Computed values

Crystal & Case & Method & Remark & Interaction energy (0.125 Å apart) [eV] & Interaction energy (0.15 Å apart) [eV] & Interaction energy (0.2 Å apart) [eV] & Interaction energy (0.25 Å apart) [eV] & Interaction energy (0.3 Å apart) [eV] & Interaction energy (0.35 Å apart) [eV] \\
\hline
single gas-phase pair of neutral Na and Ti atoms & lowest state found, E(AB) − E(A) − E(B) & scalar-relativistic MP2 & not checked against measurements & 11901.0 & 8657.1 & 4963.4 & 3102.0 & 2089.1 & 1489.3 \\